First-principles data

| crystal | symmetry | system | method | remark | result |
|---|---|---|---|---|---|
| GaTaW2 | Ama2, no. 40 | - | vdW-DF-cx | - | density of states within about 0.2 eV of the Fermi level 0.435 states/eV per atom |
| MoRh3Al2 | P4/mmm | +0.75% uniaxial strain along [001] | DFT (PBEsol) | doubtful: the average over energy may be far from the value at the Fermi level itself, and can even change the other way | density of states within about 0.2 eV of the Fermi level 0.405 states/eV per atom |
| Co3MoSi4 | R3, no. 146 | +1% equibiaxial strain in (0001), other strain components zero | DFT (PBEsol) | - | density of states within about 0.2 eV of the Fermi level 0.768 states/eV per atom; energy relative to the unstrained cell 3.298 meV/atom; mean in-plane stress, positive in tension 4.463 GPa |
| AgCuSn6 | R-3, no. 148 | - | DFT (PBEsol) | - | density of states within about 0.2 eV of the Fermi level 0.448 states/eV per atom; shear modulus (Hill average) 14.80 GPa; Young's modulus (Hill average) 41.17 GPa; elastic constant C11 90.25 GPa; elastic constant C12 59.82 GPa; elastic constant C13 52.72 GPa |
| In5N3As2 | I4/mmm | at 9 GPa | r2SCAN meta-GGA | - | density of states within about 0.2 eV of the Fermi level 0.233 states/eV per atom |
| CaGaGePd | R3m, no. 160 | - | vdW-DF2 | - | density of states within about 0.2 eV of the Fermi level 0.482 states/eV per atom; mean Fermi velocity 5.603 10⁵ m/s |
| Fe3Mn2Pd3 | Pmmm, no. 47 | +1.6% equibiaxial strain in (001), other strain components zero | r2SCAN meta-GGA | not the ground state | density of states within about 0.2 eV of the Fermi level 0.587 states/eV per atom; spin polarisation near the Fermi level -56.83 %; largest spin moment on one atom 4.010 μB; energy relative to the unstrained cell 7.223 meV/atom; mean in-plane stress, positive in tension 4.979 GPa |
| ZrFe2In5 | I4/mmm | - | rMS-RPBEl | - | density of states within about 0.2 eV of the Fermi level 0.611 states/eV per atom; spin polarisation near the Fermi level -59.52 %; largest spin moment on one atom 2.516 μB |
| PtRhW6 | P4/mmm, no. 123 | at 3 GPa | vdW-DF3-opt1 | - | density of states within about 0.2 eV of the Fermi level 0.899 states/eV per atom |
| Ge2Hf3 | P4/mbm, no. 127 | biaxially strained by -1.2% in the (001) plane | HSEsol+SOC | - | density of states within about 0.2 eV of the Fermi level 0.475 states/eV per atom |
| Fe4Ni3 | I4/mmm, no. 139 | - | r2SCAN meta-GGA | - | density of states within about 0.2 eV of the Fermi level 0.901 states/eV per atom; spin polarisation near the Fermi level -70.84 %; largest spin moment on one atom 2.899 μB |
| YRu2GeP | I4mm | - | DFT (PBEsol) | - | density of states within about 0.2 eV of the Fermi level 0.350 states/eV per atom |
| PdSc2Si2 | C2/m, no. 12 | +2.4% uniaxial deformation along [001] | r2SCAN+rVV10 | doubtful: the average over energy may be far from the value at the Fermi level itself, and can even change the other way | density of states within about 0.2 eV of the Fermi level 0.683 states/eV per atom |
| Fe5Sn | P-3m1, no. 164 | - | DFT-LDA | - | density of states within about 0.2 eV of the Fermi level 0.834 states/eV per atom; spin polarisation near the Fermi level -21.18 %; largest spin moment on one atom 2.374 μB |
| Cu3AgSn5 | I-4m2 | on the lattice of Cu3AgIn5 | r2SCAN meta-GGA | doubtful | density of states within about 0.2 eV of the Fermi level 0.325 states/eV per atom |
| Hf3In2 | R-3m | at 2 GPa | AM05 | - | density of states within about 0.2 eV of the Fermi level 0.943 states/eV per atom |
| Ag2Au4Cd3 | C2/m, no. 12 | -2.4% equibiaxial strain in (010), other strain components zero | HSE06 hybrid DFT | - | density of states within about 0.2 eV of the Fermi level 0.241 states/eV per atom; energy relative to the unstrained cell 17.20 meV/atom; mean in-plane stress, positive in tension -6.746 GPa |
| Mo4AlGeC2 | P-6m2 | +2.4% biaxial strain in the (10-10) plane, other dimensions held | HSE06 hybrid DFT | - | density of states within about 0.2 eV of the Fermi level 0.468 states/eV per atom; energy relative to the unstrained cell 23.72 meV/atom; mean in-plane stress, positive in tension 11.31 GPa |
| Al3Cu3Ru | R3m, no. 160 | - | SCAN | - | density of states within about 0.2 eV of the Fermi level 0.473 states/eV per atom |
| CoCu5Ni2 | I4/mmm, no. 139 | - | WC | - | density of states within about 0.2 eV of the Fermi level 1.101 states/eV per atom; spin polarisation near the Fermi level -51.07 %; largest spin moment on one atom 1.470 μB |
| manganese tetraboride (MnB4) | Immm, no. 71 | biaxially strained by +1.2% in the (100) plane | r2SCAN meta-GGA | - | density of states within about 0.2 eV of the Fermi level 0.101 states/eV per atom; spin polarisation near the Fermi level -18.67 %; largest spin moment on one atom 0.726 μB; energy relative to the unstrained cell 4.953 meV/atom; mean in-plane stress, positive in tension 9.130 GPa |
| Mg5Sn3 | P4/mmm, no. 123 | - | HSEsol | - | density of states within about 0.2 eV of the Fermi level 0.351 states/eV per atom |
| CoF6Rb2 | Fm-3m, no. 225 | lattice fixed to that of Cs2CoF6 | DFT (PBEsol) | - | density of states within about 0.2 eV of the Fermi level 0.915 states/eV per atom; spin polarisation near the Fermi level -100 %; largest spin moment on one atom 0.809 μB |
| AgCa2Ni4Sb3 | P-4m2, no. 115 | - | HISS+SOC | - | density of states within about 0.2 eV of the Fermi level 0.365 states/eV per atom |